DFT results

r²SCAN predicts that a neutral Os vacancy in Li4OsH6 (R-3c) (44-atom cell, from the pure elements) (remark: doubtful: the run may have ended in a false, metastable or unconverged electronic or spin state) has an E_form of 5.88 eV. mBEEF predicts that a neutral As vacancy (next to 2 B and 2 Ga) in Ga3B2As5 (Imm2) (50-atom cell, from the pure elements) (remark: doubtful: it includes the strain energy of another functional's geometry) has an E_form of 3.22 eV. GGA-PBEsol gives a neutral N vacancy (next to 3 Sc and 3 Zr) in Sc3ZrSn2N2 (P3m1) (32-atom cell, from the pure elements) an E_form of 4.69 eV. r²SCAN+D3(BJ)-ATM gives a neutral hydrogen interstitial defect in AuCu5Sn4 (P1) (30-atom cell, from the pure elements) an E_form of 0.60 eV. r²SCAN+SOC gives a neutral nitrogen interstitial defect in Sc2ZrIr9 (P4/mmm) (24-atom cell, from the pure elements) an E_form of 1.21 eV. GAM gives a neutral missing cadmium atom (site 4 of 5) in Cd5ZnSTe5 (P3m1) (36-atom cell, from the pure elements) (remark: doubtful: it includes the strain energy of another functional's geometry) an E_form of 2.56 eV. HSE predicts that a neutral carbon-on-nitrogen antisite (site 2 of 4) in Hf3Zr2CN4 (R3m) (30-atom cell, from the pure elements) (remark: doubtful: it includes the strain energy of another functional's geometry) has an E_form of 1.32 eV. HSE gives a neutral missing platinum atom (site 1 of 3) in Pt5AgZn6 (Cmmm) (36-atom cell, from the pure elements) (remark: doubtful: it includes the strain energy of another functional's geometry) an E_form of 1.98 eV.